1. Cs4Zn7Ga3Sb13 [R3c], temperature: 300: Boltzmann equation in r2SCAN average lattice thermal conductivity at 300 K from the Boltzmann transport equation with r2SCAN 1.25 W m-1 K-1, lowest principal lattice thermal conductivity at 300 K from the phonon Boltzmann equation with r2SCAN force constants 1.25 W m-1 K-1, lattice thermal conductivity anisotropy ratio κ_max/κ_min at 300 K (BTE, r2SCAN) 1.00, mean relative phonon linewidth at 300 K (r2SCAN) 1.3 %, proportion of the phonon thermal conductivity due to interband tunnelling at 300 K in r2SCAN 11 %